DFT-PBEsol run on Ba₂AgAuAs₂(112̄0) slab in P6̄m2, film thickness 4.5 Å finished: conduction band minimum below the vacuum level = 2.65 eV